{"formula": "gas-phase dissociative ionization e⁻ + BMe(OiPr) → BMe + OiPr⁺ (rearranged) + 2 e⁻", "xc": "ωB97M-V//ωB97X-D3(BJ)", "remark": "not checked against measurements", "thermodynamic threshold energy at 0 K [eV]": 10.19}
{"formula": "polar orthorhombic (Pca21) ZrO2 with Gd on 6.25% of the cation sites and compensating vacancies on 1.56% of the O sites", "case": "(111) film at +2% biaxial strain, one quasi-random Zr30Gd2O63 cell, single domain, axis 1 the long one and 3 along the polarization as counted from fluorite", "xc": "GGA-PBEsol", "remark": "not checked against measurements; functionals disagree widely", "piezoelectric tensor component e33 [C/m2]": -0.67}
{"formula": "zinc oxide (ZnO)", "case": "nitrogen in an interstitial position, total magnetization (μB): 1 for q = +2, 2 for q = +1, metastable minimum for q = +2", "xc": "HISS + one-dimensional multiphonon theory with HSE06 coupling", "remark": "one charge is never the lowest (negative U); from an extrapolated curve; other routes probably dominate; such values missed their lab check badly, and real capture can be far faster", "direct multiphonon electron capture cross-section at 300 K, charge state +2 [cm²]": 4.7e-20}
{"formula": "hafnon (hafnium silicate)", "case": "vacant oxygen site neighboring a vacant oxygen site, minimum-energy configuration at every charge state", "xc": "r²SCAN", "remark": "the supercell may bias an open shell's anisotropy; not checked against measurements", "∂E^f/∂ε_biax, (001) plane, tensile ε > 0, q = +1, EF = VBM [meV/%]": -10, "strain sensitivity of the defect formation energy under [100] uniaxial tensile stress, signed minimum over orientations (q = +1, Fermi level at VBM) [meV/%]": -33, "formation energy change per unit tensile strain under [100] uniaxial stress, highest value over orientations, q = +1, EF at the valence band maximum [meV/%]": 24}
{"formula": "HfO2", "sg": "Pca21", "case": "P on O's site, on the 4a site with 3 Hf + 1 O neighbours at a mean 2.21 Å", "xc": "DD-RSH-CAM", "remark": "this method missed its lab check", "(+3/+1) level relative to the valence band maximum [eV]": 3.56, "(+3/+1) level's depth below the conduction band minimum [eV]": 3.55, "(+1/-1) level relative to the valence band maximum [eV]": 3.99, "(+1/-1) level's depth below the conduction band minimum [eV]": 3.11}
{"formula": "bare W(110) slab", "case": "reaction Mo(NtBu)2(NMe2)2 → Mo(NtBu)2(NMe2)* + NMe2* (Mo(NtBu)2(NMe2)2 = bis(tert-butylimido)bis(dimethylamido)molybdenum) at a full inhibitor layer of ethanol (bound by EtOH → C2H5O* + ½ H2; 6.7 per nm²), less one molecule per cell,, 1.48 nm² surface unit cell", "xc": "r2SCAN+rVV10", "remark": "not checked against measurements; a product has no bond to the surface, and might desorb; the reference layer relaxed to a lower form", "adsorbed-product state energy with respect to the isolated reactants [eV]": 0.61}
{"formula": "gaseous GaF2", "case": "name: gallium difluoride", "xc": "binary-encounter-Bethe (BEB) theory on Hartree-Fock orbitals with an ωB97M-V threshold", "maximum total electron-impact ionization cross section [Å²]": 4.60}
{"formula": "t-zirconia", "case": "zinc incorporated on the zirconium sublattice", "xc": "DD-RSH-CAM", "remark": "this charge state isn't settled", "nearest-neighbor Zn-O distance (charge state +4) [Å]": 1.92, "displacement of Zn from the lattice site in charge state +4 [Å]": 0.74, "nearest-neighbor Zn-O distance (charge state +1) [Å]": 1.95, "displacement of Zn from the lattice site in charge state +1 [Å]": 0.33, "nearest-neighbor Zn-O distance (charge state 0) [Å]": 1.96, "displacement of Zn from the lattice site in charge state 0 [Å]": 0.34}
{"formula": "α-cristobalite SiO2(101) slab with single (Q3) silanols at a coverage of 4.9 nm⁻²", "case": "N atom (in C12H31MoN4; bonded to H, C and Mo; accepting an H bond from O) of the adsorbed product of the step O-H* + Mo(NtBu)2(NMe2)2 → O-Mo(NtBu)(NHtBu)(NMe2)2*, at a coverage of 0.61/nm²", "xc": "r2SCAN ΔSCF on r2SCAN+rVV10 geometries", "remark": "not checked against measurements; the product may have lower forms", "core-level N 1s binding-energy shift (relative to N bonded to C and Mo in gaseous Mo(NtBu)2(NMe2)2) [eV]": 0.95, "initial-state part of the N 1s shift (relative to N bonded to C and Mo in gaseous Mo(NtBu)2(NMe2)2) [eV]": 1.01, "final-state (screening) part of the N 1s shift (relative to N bonded to C and Mo in gaseous Mo(NtBu)2(NMe2)2) [eV]": -0.06}
{"formula": "magnesium oxide (MgO)", "case": "phosphorus incorporated on the oxygen sublattice, total magnetization (μB): 1 for q = 0, 0 for q = -1", "xc": "HISS", "ΔQ in the one-dimensional configuration coordinate diagram (0/-1) [amu^½ Å]": 1.33, "maximum displacement of any atom between the q = 0 and q = -1 geometries [Å]": 0.08}
{"formula": "In-Ga-Zn oxide (amorphous, 3:1:2 metal atomic ratio)", "case": "36 In atoms, quenched, defect-free, sample ID 5", "xc": "r²SCAN", "remark": "such values missed their lab check, which had only other elements; a learned potential made the glass", "mean absolute ¹¹⁵In NQCC (C_Q) over all In nuclei [MHz]": 196, "magnitude of the ¹¹⁵In quadrupole coupling constant C_Q averaged over the 4 atoms with 4 O nearest neighbors [MHz]": 241, "magnitude of the ¹¹⁵In quadrupole coupling constant C_Q averaged over the 20 atoms with 5 O nearest neighbors [MHz]": 194, "magnitude of the ¹¹⁵In quadrupole coupling constant C_Q averaged over the 12 atoms with 6 O nearest neighbors [MHz]": 186}
{"formula": "polar orthorhombic (Pca21) ZrO2 with Ce on 6.25% of the cation sites", "case": "clamped to the polar phase's (111) plane at +3% biaxial strain, in its own lowest orientation, one quasi-random Zr30Ce2O64 cell", "xc": "r2SCAN+rVV10", "remark": "not checked against measurements", "pseudocubic lattice parameter, shortest axis [Å]": 5.156, "intermediate pseudocubic lattice parameter [Å]": 5.159, "maximum pseudocubic lattice parameter [Å]": 5.357}